DFT results

formula & case & method & remark & binding energy E_b of the hafnium 4f7/2 level with respect to the vacuum level of the surface without adsorbates (calibrated to one measured line) [eV] \\
\hline
a-HfO2 with OH coverage of 6.7 nm⁻² & surface Hf atom (bonded to 6 O, and to Cl of the adsorbate; 3.1 Å below the adsorbate-free surface's top heavy atom) beside intact adsorbed InCl3, adsorption density 0.84 nm⁻² & PBEsol ΔSCF on r2SCAN+rVV10 geometries & its lab check passed, but had no case like this; one small patch, and a learned potential made the glass; its calibration, in a metal, may not carry over; less sure for a transition metal in a compound & 20.78 \\